First-principles data

## HHgCl3 in P-1
r2SCAN+D4 results
static dielectric constant κ: 5.6

## IrCu3 in #187
HSE06 results
calculated energy band gap: 0.00 eV

## ordered Mg1.5Zn0.5SiO4 in #8
r2SCAN+D4 results
CBM effective mass: 0.41 m₀

## CaTe3 in #41
r²SCAN results
calculated density: 5.142 g/cm3
average nearest-neighbor distance: 2.899 angstrom
lattice constant a: 7.612 angstrom
b-axis length: 9.050 angstrom
c lattice constant: 7.930 angstrom
average Te-site bond length (first coordination sphere): 2.754 angstrom